{"compound": "Zr2S3OI4", "space_group": "P1", "method": "r²SCAN+D3(BJ)", "remark": "doubtful", "hole effective mass m_h* harmonically averaged over directions [m₀]": 2.262}
{"compound": "MgSc2MnO6", "space_group": "R-3", "method": "r2SCAN meta-GGA", "hole effective mass m_h* harmonically averaged over directions [m₀]": 2.384, "largest local spin magnetic moment μ_spin [μ_B]": 2.631}
{"compound": "Ga6Al2P4SbAs3", "space_group": "Cm", "method": "DFT (PBEsol)", "hole effective mass m_h* harmonically averaged over directions [m₀]": 0.171, "ΔE_mix vs. Pm Ga3AlP2Sb2 and Pm Ga3AlP2As2 [meV per atom]": 11.20}
{"compound": "SrCaTa2N2O4", "space_group": "Pm", "method": "LAK", "remark": "doubtful", "hole effective mass m_h* harmonically averaged over directions [m₀]": 0.849}
{"compound": "Cs2ZnSi", "space_group": "Cmcm", "method": "r2SCAN meta-GGA", "hole effective mass m_h* harmonically averaged over directions [m₀]": 0.623}
{"compound": "Sr4ZnCdO6", "space_group": "C2/m", "method": "AM05", "remark": "doubtful", "hole effective mass m_h* harmonically averaged over directions [m₀]": 1.579}
{"compound": "K3ScH6", "space_group": "C2/m", "method": "HSE06 hybrid DFT", "remark": "doubtful", "hole effective mass m_h* harmonically averaged over directions [m₀]": 1.784}
{"compound": "Rb2AlGaSe3S", "space_group": "P1", "method": "DFT (PBEsol)", "hole effective mass m_h* harmonically averaged over directions [m₀]": 1.216, "G_H [GPa]": 7.60, "E_Hill [GPa]": 19.58, "highest zone-center phonon frequency of the computed cell [cm⁻¹]": 435.3, "ΔE_mix vs. P1 Rb2Al2Se3S and P1 Rb2Ga2Se3S [meV per atom]": 1.839, "Poisson's ratio from the Hill-averaged bulk and shear moduli": 0.288}
{"compound": "InSbSe", "space_group": "Pm", "method": "rVV10", "hole effective mass m_h* harmonically averaged over directions [m₀]": 0.503, "G_H [GPa]": 9.61, "E_Hill [GPa]": 25.20, "Poisson's ratio from the Hill-averaged bulk and shear moduli": 0.311}
{"compound": "K4Ag2SbBi", "space_group": "Amm2", "method": "DFT (PBEsol)", "hole effective mass m_h* harmonically averaged over directions [m₀]": 1.327, "G_H [GPa]": 9.45, "E_Hill [GPa]": 24.26, "highest zone-center phonon frequency of the computed cell [cm⁻¹]": 187.6, "Poisson's ratio from the Hill-averaged bulk and shear moduli": 0.284, "longitudinal sound velocity v_l (polycrystalline) [km s⁻¹]": 2.691}
{"compound": "Ca3CdO2S2", "space_group": "Pmm2", "method": "MVS", "remark": "doubtful", "hole effective mass m_h* harmonically averaged over directions [m₀]": 0.782}
{"compound": "AgAuCl4", "space_group": "C2/c", "method": "rVV10", "hole effective mass m_h* harmonically averaged over directions [m₀]": 1.250}
{"compound": "RbAgS3", "space_group": "C2/c", "method": "DFT-LDA", "remark": "doubtful", "hole effective mass m_h* harmonically averaged over directions [m₀]": 1.060}
{"compound": "SiGeS4", "space_group": "P21", "method": "HSEsol", "hole effective mass m_h* harmonically averaged over directions [m₀]": 1.460}
{"compound": "MgV2Cl6", "space_group": "C2/m", "method": "SCAN+rVV10", "remark": "not the ground state; doubtful", "hole effective mass m_h* harmonically averaged over directions [m₀]": 5.694}
{"compound": "Cd3ZnTe2Se2", "space_group": "C2", "method": "optB88-vdW", "hole effective mass m_h* harmonically averaged over directions [m₀]": 0.149}
{"compound": "Y2ScInN4", "space_group": "Pmm2", "method": "r2SCAN meta-GGA", "hole effective mass m_h* harmonically averaged over directions [m₀]": 0.395}
{"compound": "BeAg2SiTe4", "space_group": "I-4", "method": "r2SCAN meta-GGA", "hole effective mass m_h* harmonically averaged over directions [m₀]": 0.270, "median photon energy of the optical transitions [eV]": 4.192}
{"compound": "MgSnGe2O6", "space_group": "R3", "method": "r²SCAN+rVV10", "remark": "doubtful", "hole effective mass m_h* harmonically averaged over directions [m₀]": 0.853}
{"compound": "InGaAl4N2P4", "space_group": "Cm", "method": "r²SCAN-L", "hole effective mass m_h* harmonically averaged over directions [m₀]": 0.577, "ΔE_mix vs. Imm2 InAl2NP2 and Imm2 GaAl2NP2 [meV per atom]": 1.160}
{"compound": "HfPtS3Se", "space_group": "Pm", "method": "GLLB-SC", "hole effective mass m_h* harmonically averaged over directions [m₀]": 0.920}
{"compound": "SbSeO", "space_group": "C2", "system": "isolated sheet, 2 layers", "method": "r²SCAN+D3(BJ)", "remark": "doubtful", "hole effective mass m_h* harmonically averaged over directions [m₀]": 0.965}
{"compound": "Bi4Sb2Se4S2Te3", "space_group": "P-1", "method": "r2SCAN meta-GGA", "remark": "doubtful", "hole effective mass m_h* harmonically averaged over directions [m₀]": 1.078}
{"compound": "Ag2N2C2SO", "space_group": "Pm", "method": "r²SCAN+D3(BJ)", "hole effective mass m_h* harmonically averaged over directions [m₀]": 0.811, "G_H [GPa]": 5.04, "E_Hill [GPa]": 13.93, "Poisson's ratio from the Hill-averaged bulk and shear moduli": 0.383}